First-principles data

With LDA, we obtain for the (010) surface of SnGe3 (space group Imm2) (20.5 Å film, hydrogen-capped) a theoretical band gap of 0.0 eV.
Calculations on the MnRh$_{2}$Ga (110) surface (space group Fm$\bar{3}$m) (film thickness 6.3 Å) with HISS yield a theoretical band gap of 0.0 eV.
With r2SCAN+SOC, we obtain for the Pd$_{5}$Cu$_{2}$Sb (100) surface (space group I4/mmm) (film thickness 8.1 Å) a theoretical band gap of 0.0 eV.
With PBEsol, we obtain for the Gd$_{2}$AgZn (110) surface (space group P4/mmm) (film thickness 5.1 Å) a theoretical band gap of 0.0 eV.